DFT (PBE) gives ordered AgCuCl₁.₅Br₀.₅ (Pmm2) an average volume per atom of 20.3 Å³ per atom.
MS2 gives AgCuCl₂ (P4̄m2) a calculated smallest valence-to-conduction band gap at the same k-point of 0.393 eV.
MACE-MPA-0 (machine-learned potential) predicts that AlGa₂As₃ (P3m1) (+2% uniaxial strain along [11-20]) has a lowest optical-branch frequency at the BZ center (negative for an imaginary mode) of 52.61 1/cm.
HSEsol gives MnCdSSe (Cm) a calculated bandgap energy of 2.27 eV.
DFT (PBE) gives In₂Ge₂O₇ (Fd3̄m) (-0.5% biaxial strain in the (110) plane) a m_e* of 0.17 mₑ.
DFT (r2SCAN) gives In₃Sc₄N₇ (R3̄m) (R-3m order with 14% unlike pairs) a calculated smallest valence-to-conduction band gap at the same k-point of 1.395 eV.
DFT (PBEsol) gives Cs4SnGeCl12 (R-3m) a static dielectric constant ε_0 of 6.0.
EAM (force field) predicts that Ni₃Pt₂Co₃ (P4mm) has a lowest optical-branch frequency at the BZ center (negative for an imaginary mode) of 91.64 1/cm.
LAK predicts that La₂MgO₄ (I4/mmm) (+1.6% biaxial strain in the (001) plane, other dimensions held) has a m_e* of 0.58 mₑ.
DFT (LDA) predicts that Au₂Ba₃ (R3̄) (at 3 GPa) has a N(E) within ~0.4 eV of E_F of 0.816 states/eV per atom.
MACE-MPA-0 (machine-learned potential) predicts that VHf₂N₃ (P3̄m1) (+1.2% biaxial strain in the (11-20) plane) has a strain energy of 4.128 meV per atom and an average of the two in-plane principal stresses (tension taken as positive) of 5.021 GPa.
DFT (LDA) predicts that ordered CuIn₀.₅Ga₀.₅S₂ (I4̄) (-1.5% biaxial strain in the (001) plane) has a calculated bandgap energy of 0.21 eV.